Computed values

Task: estimate the transition-state theory on rev-vdW-DF2//r²SCAN+rVV10 result for bis(ethylcyclopentadienyl)ruthenium adsorbed on a full inhibitor layer of p-toluidine (bound by toluidine → C7H8N* + ½ H2; 5.6 per nm²), less one molecule per cell, on bare TiN(100) (1.78 nm² cell, gas at 10 Pa) (remark: not checked against measurements; with estimated vibrations).
Answer: base-10 logarithm of the equilibrium fractional coverage of the intact adsorbate at 250 °C, without reactions -8.9

Task: estimate the transition-state theory on optB88-vdW//r²SCAN+rVV10 result for RuO4 adsorbed on Si(100)-(2×1), with one OH and one H on each dimer, and every OH on the same side of the row (1.18 nm² cell, gas at 10 Pa) (remark: not checked against measurements; a lower, reacted state exists; an electron probably moves on adsorption).
Answer: base-10 logarithm of the equilibrium fractional coverage of the intact adsorbate at 250 °C, without reactions -4.8